- SiH2 on Ru(10-15): rev-vdW-DF2 (remark: some starts fell apart, so it may be short-lived) shortest Si–Ru bond length between adsorbate and surface 2.36 Å, shortest H–Ru bond length between adsorbate and surface 1.75 Å, adsorbate Si–H bond length 1.76 Å